Simulation summary

transition state for H penetration into the W(110) surface, 1.8 H atoms/nm², between its most stable site up to 2.15 Å deep and that 2.15 to 4.3 Å deep / rev-vdW-DF2 / height of H above the clean surface's top atoms: -2.13 Å / distance from H to the nearest W: 1.77 Å / Bader charge of H: -0.48 e
adsorbate reaction NH* + O* ⟶ OH* + N* on the (111) surface of copper / RPBE//rev-vdW-DF2 (remark: not checked against measurements) / reaction energy (each species adsorbed separately): 0.69 eV
thermal ALD of RhAl on Al/Rh-terminated RhAl(110) from Rh(C2H4)2Cp, then AlH3(N(CH3)3), doses: 10 Pa for 2 s then 100 Pa for 10 s, with 5 s purges / a mean-field microkinetic model on optB88-vdW//rev-vdW-DF2 (worse than guessing on published processes) (remark: this model missed its lab check; the model has no sink for the precursor's carbon, so any that stays limits growth; the cycles deposit an excess of the co-reactant's metal, off the film's composition, with solid C favoured; the co-reactant alone keeps depositing its own metal) / net Al growth per cycle (400 °C): 1.1e+07 atoms/nm² / net Rh growth per cycle (400 °C): 1.5 atoms/nm²
TiN(111) covered by 2/3 ML O + 1/3 ML OH, both on the N sites that continue the bulk lattice, C atom (bonded to 3 H and C; one of 3 alike) of intact adsorbed GaEt3, coverage 1.08 per nm² / RPBE ΔSCF on r²SCAN+rVV10 geometries (remark: its lab check passed, but had no case like this; an idealized termination; the hole is probably overscreened in this small cell) / core-level C 1s binding energy (from the Fermi level, calibrated to one measured line): 285.05 eV
gas-phase reaction Ga(acac) → Ga + acac, acac: acetylacetonato / a collision-limit estimate on ωB97M-V//PBE0-D3(BJ) (remark: not checked against measurements) / log10 of an upper bound on the high-pressure rate constant in s⁻¹ (200 °C): -28.5 / log10 of an upper bound on the high-pressure rate constant in s⁻¹ (300 °C): -20.5 / log10 of an upper bound on the high-pressure rate constant in s⁻¹ (400 °C): -14.9
the gas-phase reaction RhF6 → RhF4 + F2 / PBE0-D3(BJ) (remark: not checked against measurements) / reaction enthalpy at 298 K: 195.0 kJ/mol / reaction entropy at 298 K and 1 bar: 181 J/(mol K)
polar orthorhombic (Pca21) ZrO2 with Gd on 6.25% of the cation sites and compensating vacancies on 1.56% of the O sites, (001) film at +1% biaxial strain, one quasi-random Zr30Gd2O63 cell, lowest unconstrained path found for polarization reversal in 32 formula units / PBEsol (remark: not checked against measurements) / switching barrier: 19.0 meV per formula unit
Ru(0001)-(1×1)-H with H in all fcc hollows, C atom (in CH3O; bonded to 3 H and O) of reacted HCHO (turned into CH3O (with H from the slab, on Ru)), coverage 0.99 per nm² / PBEsol ΔSCF on r²SCAN+rVV10 geometries (remark: not checked against measurements; other products may be lower) / core-level C 1s binding-energy shift (relative to C bonded to 2 H and O in gaseous HCHO, after adding the adsorbate-free surface's work function): -3.61 eV
wurtzite AlN with 8.33% Ca and 8.33% Si on the cation sublattice, (0001) film at -1% biaxial strain, one quasi-random Al40Ca4Si4N48 cell, single domain / r²SCAN+rVV10 (remark: not checked against measurements) / elastic constant C11: 371 GPa / elastic constant C12: 145 GPa / elastic constant C13: 113 GPa / elastic constant C33: 357 GPa / elastic constant C44: 100 GPa
the aqueous cleavage of the Ge-H bond of GeH(GeH3)2-H (a cluster model of germanium) by HF with H3O⁺, 3 further explicit waters, etchant at 1 mol/L, its parts already together, direct path with no adduct / B3LYP-D4/C-PCM (remark: this method missed its lab check; ωB97M-V's barriers for Ge and SiGe are far above those from measured etch rates) / Gibbs energy rise at 25 °C (between the two points that set ωB97M-V's barrier): 129.9 kJ/mol
bare α-Al2O3 (0001) substrate, N atom (bonded to C and W, and to Al of the surface) of intact adsorbed W(NtBu)2(NMe2)2, coverage 0.73 per nm² / HSE06 ΔSCF on r²SCAN+rVV10 geometries (remark: its lab check passed, but had no case like this) / core-level N 1s binding energy (from the vacuum level of the adsorbate-free surface, calibrated to one measured line): 402.96 eV
gaseous LaOCl, name: chlorooxolanthanum / binary-encounter-Bethe (BEB) theory on Hartree-Fock orbitals with an ωB97M-V threshold (remark: not checked against measurements; Hartree-Fock's electronic state may differ from DFT's) / total electron-impact ionization cross section at 10 eV: 0.109 Å² / total electron-impact ionization cross section at 12 eV: 0.785 Å² / total electron-impact ionization cross section at 15 eV: 2.62 Å² / total electron-impact ionization cross section at 20 eV: 5.02 Å² / total electron-impact ionization cross section at 30 eV: 7.82 Å² / total electron-impact ionization cross section at 50 eV: 10.2 Å²